DFT results

| formula | symmetry | system | functional | remark | result |
|---|---|---|---|---|---|
| RbTlSe | R3m | on the lattice of RbTlS | HSE12s+SOC | - | calculated Eg (direct) 1.857 eV |
| Ga6Se5S | P3m1 | - | HSE06+D3(BJ) | - | bulk modulus 38 GPa |
| InGa2AuAs4 | Pmm2 | - | r2SCAN+SOC | doubtful: it includes the strain energy of another functional's geometry | formation energy from the elements -0.22 eV atom⁻¹ |
| Ba2AuTlO4 | P4/mmm | - | PBEsol | - | volume per atom 19.4 A^3/atom |